[r²SCAN+rVV10] TlCu2SnCl8 (space group P-1): convex hull distance ΔE_hull = 35 meV/atom, cohesive energy E_c = 3.06 eV/atom, mass per unit volume = 3.98 g/cc, formation energy with SOC = -0.999 eV/atom
[DFT-r2SCAN] CaY₂Zn₃ (space group P4/mmm) (remark: metallic, and in good metals electrons carry most of the heat): B/G ratio = 1.57, longitudinal elastic wave velocity (v_l) = 4.46 km/s, shear wave velocity = 2.62 km/s, average elastic wave velocity v_m = 2.90 km/s, Debye temperature T_D = 303 K, glass limit of κ_lat = 0.66 W/(m·K)
[DFT-r2SCAN] eta-carbide-type Mo₃Co₃N: average volume per atom = 11.9 Å3/atom
[DFT-r2SCAN] Zn₆InGa₁₂ (space group R3̄m): DOS(E_F) = 0.37 per eV per atom
[r²SCAN+rVV10] BaBAsS₄ (space group Pnma): rate of change of the band gap with pressure = -33.0 meV/GPa, calculated band gap volume deformation potential = 0.96 eV, modulus of hydrostatic compression = 29.1 GPa
[r²SCAN+rVV10] C₂₈H₃₄Cl₄Cu₂N₄O₂ (space group P1): minimum H–O interatomic distance = 0.97 Å, minimum H–C interatomic distance = 1.08 Å, minimum N–C interatomic distance = 1.32 Å, smallest carbon–carbon separation d_min = 1.38 Å, minimum N–Cu interatomic distance = 2.01 Å, minimum H–Cl interatomic distance = 2.23 Å
[DFT-r2SCAN] Sr₂LaAg₃ (space group Cmmm): mean Bader atomic volume of strontium = 21.6 Å3, mean Bader atomic volume of lanthanum = 25.1 Å3, mean Bader atomic volume of silver = 35.4 Å3
[DFT-r2SCAN] SrRhZnSn₂ (space group P4/nmm): N(E_F) with SOC = 0.41 per eV per atom